Simulation summary

rhombohedral Hg5Se4Te (R3m, no. 160) | PBEsol | ΔHf -0.2 eV/atom